Compound & Symmetry & System & Method & Result \\
\hline
AlAs & F$\bar{4}$3m & using the AlP cell parameters & PBEsol & mean distance to the nearest neighbour 2.369 Å; mean distance from the As site to its 4 nearest neighbours 2.369 Å \\
BaGaSnH & P3m1 & using the SrGaSnH cell parameters & PBEsol & mean distance to the nearest neighbour 2.163 Å; mean distance from the Ba site to its 3 nearest neighbours 2.583 Å \\
B1 HfC & - & +1% biaxial strain parallel to (110), zero out-of-plane strain & PBEsol & mean distance to the nearest neighbour 2.315 Å; shortest distance from C to its first shell of neighbours 2.315 Å; longest distance from C to its first shell of neighbours 2.327 Å \\
B2 VRu & Pm-3m & +1.8% shear strain between [001] and [110] & r2SCAN & mean distance to the nearest neighbour 2.564 Å; shortest distance from Ru to its first shell of neighbours 2.564 Å; longest distance from Ru to its first shell of neighbours 2.608 Å \\
TiTaNb$_2$N$_4$ & P4mm & using the HfTaNb$_2$N$_4$ cell parameters & r2SCAN & mean distance to the nearest neighbour 2.206 Å; mean distance from the Ti site to its 6 nearest neighbours 2.209 Å \\
HfMoN$_2$ & P$\bar{6}$m2 & using the HfNbN$_2$ cell parameters & PBEsol & mean distance to the nearest neighbour 2.202 Å; mean distance from the Mo site to its 6 nearest neighbours 2.181 Å \\
ScAlN2 & R-3m & +1.6% biaxial strain in the (0001) plane, other dimensions held & PBEsol & mean distance to the nearest neighbour 2.135 Å; shortest distance from Sc to its first shell of neighbours 2.213 Å; longest distance from Sc to its first shell of neighbours 2.213 Å \\
YAlN2 & P3m1 & +3% biaxial strain in the (0001) plane, other dimensions held & PBEsol & mean distance to the nearest neighbour 2.010 Å; shortest distance from Al to its first shell of neighbours 1.874 Å; longest distance from Al to its first shell of neighbours 2.115 Å \\
V$_3$Co & Pm$\bar{3}$n & using the V$_3$Ir cell parameters & r2SCAN & mean distance to the nearest neighbour 2.451 Å; mean distance from the Co site to its 12 nearest neighbours 2.662 Å \\
TaNbMo & I4mm & using the TaWMo cell parameters & PBEsol & mean distance to the nearest neighbour 2.725 Å; mean distance from the Nb site to its 14 nearest neighbours 2.943 Å \\
CdZnTe$_2$ & P3m1 & using the HgZnTe$_2$ cell parameters & PBEsol & mean distance to the nearest neighbour 2.684 Å; mean distance from the Cd site to its 4 nearest neighbours 2.785 Å \\
fluorite-type PtAl$_2$ & - & +2.4% biaxial strain parallel to (110), zero out-of-plane strain & PBEsol & mean distance to the nearest neighbour 2.586 Å; shortest distance from Pt to its first shell of neighbours 2.586 Å; longest distance from Pt to its first shell of neighbours 2.603 Å \\